Simulation summary

Within r2SCAN with hybrid band edges, the a-Sr0.7Hf0.3O1.3/InGaSb2 heterojunction (remark: a learned potential made the glass; this method failed its lab check) is found to have a conduction band offset (Sr0.7Hf0.3O1.3 relative to InGaSb2) of 2.58 eV and a valence band offset (hole barrier) of 2.623 eV. the a-Ti0.7Sn0.3O2/4H-SiC heterojunction was studied in r2SCAN with hybrid band edges (remark: a learned potential made the glass; this method failed a lab check: barrier for electrons), where its conduction band offset (Ti0.7Sn0.3O2 relative to 4H-SiC) equals -0.214 eV.